{"formula": "In₀.₁₂₅Ga₀.₈₇₅Sb/Al₀.₂₅Ga₀.₇₅As₀.₁₈₇₅Sb₀.₈₁₂₅ heterostructure on a (001) GaSb substrate", "xc": "HSE06 with spin–orbit coupling", "electron barrier from the first layer into the second [eV]": 0.0678, "hole barrier from the first layer into the second [eV]": 0.202, "calculated first layer's gap [eV]": 0.453, "calculated second layer's gap [eV]": 0.723}
{"formula": "aluminum nitride/Al₀.₈₇₅Ga₀.₁₂₅N heterostructure on a (0001) AlN substrate", "xc": "HSE06 with spin–orbit coupling", "electron barrier from the first layer into the second [eV]": -0.258, "calculated first layer's gap [eV]": 5.64, "calculated second layer's gap [eV]": 5.33}
{"formula": "Al₀.₄₃₇₅Ga₀.₅₆₂₅N/Al₀.₅₆₂₅Ga₀.₄₃₇₅N heterostructure on a (0001) GaN substrate", "xc": "HSE06 with spin–orbit coupling", "electron barrier from the first layer into the second [eV]": 0.166, "calculated first layer's gap [eV]": 4.00, "calculated second layer's gap [eV]": 4.22}
{"formula": "AlAs0.75P0.25/AlAs on GaAs(001)", "xc": "HSE06 with spin–orbit coupling", "electron barrier from the first layer into the second [eV]": 0.121, "hole barrier from the first layer into the second [eV]": -0.0903, "calculated first layer's gap [eV]": 1.94, "calculated second layer's gap [eV]": 1.97}
{"formula": "GaAs/AlAs on GaAs0.25P0.75(110)", "xc": "HSE06 with spin–orbit coupling", "electron barrier from the first layer into the second [eV]": -0.433, "hole barrier from the first layer into the second [eV]": 0.573, "calculated first layer's gap [eV]": 1.36, "calculated second layer's gap [eV]": 1.50, "experimental value": "the interface of GaAs with AlAs: conduction band offset = 0.29 eV (AlAs's edge is the higher, 300 K), valence band offset = 0.5 eV (GaAs's edge is the higher)"}
{"formula": "AlP₀.₇₅Sb₀.₂₅/aluminum phosphide heterostructure on a (001) GaAs substrate", "xc": "HSE06 with spin–orbit coupling", "electron barrier from the first layer into the second [eV]": -0.198, "hole barrier from the first layer into the second [eV]": 0.580, "calculated first layer's gap [eV]": 1.50, "calculated second layer's gap [eV]": 1.89}
{"formula": "In0.5Al0.5As/In0.75Al0.25As on In0.5Al0.5As(001)", "xc": "HSE06 with spin–orbit coupling", "electron barrier from the first layer into the second [eV]": -0.344, "hole barrier from the first layer into the second [eV]": -0.219, "calculated first layer's gap [eV]": 1.44, "calculated second layer's gap [eV]": 0.881}
{"formula": "In₀.₆₂₅Al₀.₃₇₅As/GaAs₀.₃₁₂₅Sb₀.₆₈₇₅ heterostructure on a (001) InP substrate", "xc": "HSE06 with spin–orbit coupling", "electron barrier from the first layer into the second [eV]": 0.237, "hole barrier from the first layer into the second [eV]": -0.733, "calculated first layer's gap [eV]": 1.15, "calculated second layer's gap [eV]": 0.652}
{"formula": "GaAs₀.₇₅P₀.₂₅/GaAs₀.₃₁₂₅P₀.₆₈₇₅ heterostructure on a (001) GaAs substrate", "xc": "HSE06 with spin–orbit coupling", "electron barrier from the first layer into the second [eV]": 0.0401, "hole barrier from the first layer into the second [eV]": 0.110, "calculated first layer's gap [eV]": 1.51, "calculated second layer's gap [eV]": 1.66}
{"formula": "In₀.₁₂₅Ga₀.₈₇₅As/Al₀.₀₆₂₅Ga₀.₉₃₇₅As₀.₄₃₇₅P₀.₅₆₂₅ heterostructure on a (001) Al₀.₀₆₂₅Ga₀.₉₃₇₅As₀.₄₃₇₅P₀.₅₆₂₅ substrate", "xc": "HSE06 with spin–orbit coupling", "electron barrier from the first layer into the second [eV]": 0.393, "hole barrier from the first layer into the second [eV]": 0.462, "calculated first layer's gap [eV]": 1.18, "calculated second layer's gap [eV]": 2.03}
{"formula": "In₀.₈₇₅Al₀.₁₂₅As₀.₃₇₅P₀.₆₂₅/indium phosphide heterostructure on a (001) InP substrate", "xc": "HSE06 with spin–orbit coupling", "electron barrier from the first layer into the second [eV]": 0.0113, "hole barrier from the first layer into the second [eV]": 0.152, "calculated first layer's gap [eV]": 1.22, "calculated second layer's gap [eV]": 1.38}
{"formula": "In0.3125Ga0.6875P/In0.0625Al0.9375As0.5P0.5 on GaP(001)", "xc": "HSE06 with spin–orbit coupling", "electron barrier from the first layer into the second [eV]": -0.418, "hole barrier from the first layer into the second [eV]": 0.255, "calculated first layer's gap [eV]": 1.98, "calculated second layer's gap [eV]": 1.81}
{"formula": "InP/In0.8125Ga0.1875P on InP(001)", "xc": "HSE06 with spin–orbit coupling", "electron barrier from the first layer into the second [eV]": 0.0548, "hole barrier from the first layer into the second [eV]": -0.0708, "calculated first layer's gap [eV]": 1.38, "calculated second layer's gap [eV]": 1.37}
{"formula": "Al₀.₅₆₂₅Ga₀.₄₃₇₅N/In₀.₁₂₅Al₀.₈₇₅N heterostructure on a (0001) In₀.₁₂₅Al₀.₈₇₅N substrate", "xc": "HSE06 with spin–orbit coupling", "electron barrier from the first layer into the second [eV]": -0.0549, "calculated first layer's gap [eV]": 4.36, "calculated second layer's gap [eV]": 4.40}
{"formula": "gallium arsenide/In₀.₅₆₂₅Al₀.₃₁₂₅Ga₀.₁₂₅P heterostructure on a (001) In₀.₆₂₅Al₀.₃₇₅P substrate", "xc": "HSE06 with spin–orbit coupling", "electron barrier from the first layer into the second [eV]": 0.375, "hole barrier from the first layer into the second [eV]": 0.651, "calculated first layer's gap [eV]": 1.11, "calculated second layer's gap [eV]": 2.14}
{"formula": "GaAs0.8125Sb0.1875/GaAs on GaAs(001)", "xc": "HSE06 with spin–orbit coupling", "electron barrier from the first layer into the second [eV]": 0.00998, "hole barrier from the first layer into the second [eV]": 0.305, "calculated first layer's gap [eV]": 0.989, "calculated second layer's gap [eV]": 1.30}
{"formula": "AlAs/AlAs0.6875Sb0.3125 on In0.1875Al0.8125As(001)", "xc": "HSE06 with spin–orbit coupling", "electron barrier from the first layer into the second [eV]": 0.0810, "hole barrier from the first layer into the second [eV]": -0.480, "calculated first layer's gap [eV]": 1.87, "calculated second layer's gap [eV]": 1.47}
{"formula": "In₀.₈₁₂₅Ga₀.₁₈₇₅As/In₀.₆₈₇₅Al₀.₁₂₅Ga₀.₁₈₇₅As₀.₅P₀.₅ heterostructure on a (001) InP substrate", "xc": "HSE06 with spin–orbit coupling", "electron barrier from the first layer into the second [eV]": 0.411, "hole barrier from the first layer into the second [eV]": 0.337, "calculated first layer's gap [eV]": 0.421, "calculated second layer's gap [eV]": 1.17}
{"formula": "In0.25Al0.5625Ga0.1875As/GaSb on InAs0.25P0.75(001)", "xc": "HSE06 with spin–orbit coupling", "electron barrier from the first layer into the second [eV]": 0.291, "hole barrier from the first layer into the second [eV]": -0.970, "calculated first layer's gap [eV]": 1.37, "calculated second layer's gap [eV]": 0.694}
{"formula": "In₀.₁₈₇₅Al₀.₃₇₅Ga₀.₄₃₇₅As/In₀.₁₂₅Ga₀.₈₇₅As₀.₈₁₂₅P₀.₁₈₇₅ heterostructure on a (001) GaAs substrate", "xc": "HSE06 with spin–orbit coupling", "electron barrier from the first layer into the second [eV]": -0.205, "hole barrier from the first layer into the second [eV]": -0.0933, "calculated first layer's gap [eV]": 1.60, "calculated second layer's gap [eV]": 1.30}
{"formula": "In₀.₁₈₇₅Al₀.₁₂₅Ga₀.₆₈₇₅As₀.₆₂₅P₀.₃₇₅/GaAs₀.₃₁₂₅P₀.₆₈₇₅ heterostructure on a (001) GaAs substrate", "xc": "HSE06 with spin–orbit coupling", "electron barrier from the first layer into the second [eV]": 0.0450, "hole barrier from the first layer into the second [eV]": -0.0330, "calculated first layer's gap [eV]": 1.64, "calculated second layer's gap [eV]": 1.66}
{"formula": "gallium nitride/Al₀.₈₇₅Ga₀.₁₂₅N heterostructure on a (0001) AlN substrate", "xc": "HSE06 with spin–orbit coupling", "electron barrier from the first layer into the second [eV]": 1.18, "calculated first layer's gap [eV]": 3.32, "calculated second layer's gap [eV]": 5.33}
{"formula": "aluminum phosphide/gallium phosphide heterostructure on a (001) GaAs₀.₈₇₅P₀.₁₂₅ substrate", "xc": "HSE06 with spin–orbit coupling", "electron barrier from the first layer into the second [eV]": 0.359, "hole barrier from the first layer into the second [eV]": -0.615, "calculated first layer's gap [eV]": 1.94, "calculated second layer's gap [eV]": 1.68, "experimental value": "the interface of AlP with GaP (zincblende): valence band offset = 0.55 eV (GaP's edge is the higher)"}
{"formula": "AlAs₀.₅₆₂₅Sb₀.₄₃₇₅/GaAs₀.₃₇₅Sb₀.₆₂₅ heterostructure on a (001) InP substrate", "xc": "HSE06 with spin–orbit coupling", "electron barrier from the first layer into the second [eV]": -0.263, "hole barrier from the first layer into the second [eV]": -0.641, "calculated first layer's gap [eV]": 1.55, "calculated second layer's gap [eV]": 0.648}